Task: estimate the r2SCAN+SOC result for Zr replacing Ti (ZrTi) in orthorhombic TiNb6Ga (Amm2, No. 38) (1 in 4).
Answer: density of states N(E) averaged over approximately EF ± 0.4 eV 0.993 states/eV per atom

Q: What does r2SCAN+SOC give for Ti substituting for Hf in Hf4AlP (I422) (1 in 16)?
A: The density of states N(E) averaged over approximately EF ± 0.4 eV is 0.439 states/eV per atom.

Task: estimate the r2SCAN+D3(BJ)-ATM result for a neutral In vacancy (Vac_In) (site 2 of 2) in rhombohedral MgIn2VO6 (R3, No. 146) (40-atom cell) (remark: doubtful: the cell's symmetry or starting geometry may have kept it from a lower structure).
Answer: density of states N(E) averaged over approximately EF ± 0.4 eV 0.114 states/eV per atom and spin polarisation near the Fermi level 72.86 %

Task: estimate the HSEsol result for Sr replacing Ba (SrBa) in monoclinic Ba2Pt8As (Cm, No. 8) (1 in 6).
Answer: density of states N(E) averaged over approximately EF ± 0.4 eV 0.373 states/eV per atom

Task: estimate the r2SCAN result for monoclinic ordered YSc2PAs1.5Sb0.5 (Cm, No. 8).
Answer: density of states N(E) averaged over approximately EF ± 0.4 eV 0.118 states/eV per atom, polycrystalline shear modulus in the Voigt-Reuss-Hill approximation 55.27 GPa, Hill Young's modulus EH 136.3 GPa, mixing energy relative to Sc6P2As3Sb and Y6P2As3Sb in the C2/m structure 29.08 meV atom⁻¹, Poisson's ratio (Voigt–Reuss–Hill average) 0.233 and polycrystalline longitudinal sound velocity 5.763 km s⁻¹

Task: estimate the LDA result for Y3PdPtCd4 (Cm).
Answer: density of states N(E) averaged over approximately EF ± 0.4 eV 0.479 states/eV per atom

Task: estimate the HSE06 result for a neutral interstitial H atom (H_i) in monoclinic AuCu7Sn8 (P2/m, No. 10) (32-atom cell).
Answer: density of states N(E) averaged over approximately EF ± 0.4 eV 0.274 states/eV per atom

Q: What does v2-sregTM give for orthorhombic ScZnVO4 (Imma, No. 74)?
A: The density of states N(E) averaged over approximately EF ± 0.4 eV is 0.255 states/eV per atom, the spin polarisation near the Fermi level is 99.44 % and the largest local magnetic moment (spin contribution) is 1.752 Bohr magnetons.

Task: estimate the r2SCAN result for Y replacing La (YLa) (20-fold site) in monoclinic LaPt2Ni (C2/m, No. 12) (1 in 9).
Answer: density of states N(E) averaged over approximately EF ± 0.4 eV 0.657 states/eV per atom, spin polarisation near the Fermi level -18.00 %, total magnetic moment per cell 4.052 Bohr magnetons and largest local magnetic moment (spin contribution) 0.549 Bohr magnetons

Task: estimate the PBEsol result for monoclinic NbV2Ga2 (C2/m, No. 12).
Answer: density of states N(E) averaged over approximately EF ± 0.4 eV 0.680 states/eV per atom

Task: estimate the PBEsol result for orthorhombic NbVC (Pnma, No. 62).
Answer: density of states N(E) averaged over approximately EF ± 0.4 eV 0.601 states/eV per atom

Q: What does r2SCAN+rVV10 give for Mn replacing vanadium (Mn_V) in B2 VRu (Pm-3m, No. 221) (1 in 16) (remark: doubtful: the cells may be in different spin or electronic states, so their differences needn't come from the stated change)?
A: The density of states N(E) averaged over approximately EF ± 0.4 eV is 0.952 states/eV per atom and the total magnetic moment per cell is 14.96 Bohr magnetons.

Q: What does r2SCAN give for Fe replacing Ru (FeRu) in trigonal Ba3CaRu2O9 (P-3m1, No. 164) (25% Fe)?
A: The density of states N(E) averaged over approximately EF ± 0.4 eV is 0.055 states/eV per atom, the total magnetic moment per cell is 0.000 Bohr magnetons and the largest local magnetic moment (spin contribution) is 2.373 Bohr magnetons.

Task: estimate the PBEsol result for Li substituting for Ga in Sc6InGa (P4/mmm) (1 in 4).
Answer: density of states N(E) averaged over approximately EF ± 0.4 eV 1.390 states/eV per atom

Q: What does HSE06 give for CaPd2GeSi (I4mm)?
A: The density of states N(E) averaged over approximately EF ± 0.4 eV is 0.418 states/eV per atom.

Q: What does optB88-vdW give for Hf6C3N2O (P-1)?
A: The density of states N(E) averaged over approximately EF ± 0.4 eV is 0.231 states/eV per atom.

Task: estimate the PBEsol result for In substituting for Sn (next to 2 Ge and 2 Si) in SnGe4Si (P1) (1 in 4).
Answer: density of states N(E) averaged over approximately EF ± 0.4 eV 0.159 states/eV per atom

Q: What does WC give for trigonal ordered Hf2.5Zr0.5CN2 (P-3m1, No. 164)?
A: The density of states N(E) averaged over approximately EF ± 0.4 eV is 0.253 states/eV per atom.

Q: What does vdW-DF2 give for ZrWN2 (P-6m2) (remark: doubtful)?
A: The density of states N(E) averaged over approximately EF ± 0.4 eV is 0.391 states/eV per atom.

Task: estimate the r2SCAN+rVV10 result for HfPt2Ni (P4/mmm).
Answer: density of states N(E) averaged over approximately EF ± 0.4 eV 0.227 states/eV per atom

Q: What does rMS-RPBEl give for a neutral Au-on-La antisite defect (AuLa) in trigonal La2Au6Al (P-3m1, No. 164) (27-atom cell)?
A: The density of states N(E) averaged over approximately EF ± 0.4 eV is 0.375 states/eV per atom.

Q: What does PBEsol give for a neutral C vacancy (VC) (site 2 of 2) in hexagonal HfTi6SiC4 (P-6m2, No. 187) (48-atom cell)?
A: The density of states N(E) averaged over approximately EF ± 0.4 eV is 0.497 states/eV per atom.

Q: What does r2SCAN give for Al replacing Zn (AlZn) in orthorhombic Y2Rh2Zn (Immm, No. 71) (16.7% Al)?
A: The density of states N(E) averaged over approximately EF ± 0.4 eV is 0.489 states/eV per atom.

Q: What does PBEsol give for a neutral Pd vacancy (VPd) (site 1 of 4) in triclinic Pd5Bi2 (P-1, No. 2) (28-atom cell)?
A: The density of states N(E) averaged over approximately EF ± 0.4 eV is 0.510 states/eV per atom.

Q: What does PBEsol give for a neutral Bi-on-Mg antisite defect (BiMg) in tetragonal Mg2BiO4 (I41/amd, No. 141) (28-atom cell)?
A: The density of states N(E) averaged over approximately EF ± 0.4 eV is 0.215 states/eV per atom.

Q: What does PBEsol give for a neutral Cr vacancy in BaCuCrAs2 (I-4m2) (25-atom cell)?
A: The density of states N(E) averaged over approximately EF ± 0.4 eV is 0.474 states/eV per atom, the spin polarisation near the Fermi level is 74.55 %, the total magnetic moment per cell is 8.986 Bohr magnetons and the largest local magnetic moment (spin contribution) is 2.293 Bohr magnetons.

Q: What does r2SCAN give for rhombohedral LaBiRu2O6 (R3, No. 146) (remark: doubtful: the average over energy may be far from the value at the Fermi level itself, and can even change the other way)?
A: The density of states N(E) averaged over approximately EF ± 0.4 eV is 0.737 states/eV per atom.

Q: What does WC give for a neutral Ti-on-Co antisite in Ti3Co2Al3 (P-62m) (24-atom cell)?
A: The density of states N(E) averaged over approximately EF ± 0.4 eV is 0.800 states/eV per atom.

Task: estimate the optB88-vdW result for a neutral Cu vacancy (VCu) (site 4 of 7) in triclinic Pd2Cu13 (P-1, No. 2) (30-atom cell).
Answer: density of states N(E) averaged over approximately EF ± 0.4 eV 0.304 states/eV per atom

Task: estimate the GAM result for Ta replacing vanadium (Ta_V) in tetragonal Nb2VO6 (P42/mnm, No. 136) (1 in 4) (remark: not the ground state).
Answer: density of states N(E) averaged over approximately EF ± 0.4 eV 0.503 states/eV per atom, spin polarisation near the Fermi level 9.35 %, total magnetic moment per cell 6.322 Bohr magnetons and largest local magnetic moment (spin contribution) 2.116 Bohr magnetons

Task: estimate the r2SCAN result for monoclinic Zr7C3N4 (C2/m, No. 12).
Answer: density of states N(E) averaged over approximately EF ± 0.4 eV 0.251 states/eV per atom

Task: estimate the PBEsol result for Lu replacing Sn (LuSn) in trigonal IrSn (P-3m1, No. 164) (1 in 18).
Answer: density of states N(E) averaged over approximately EF ± 0.4 eV 0.449 states/eV per atom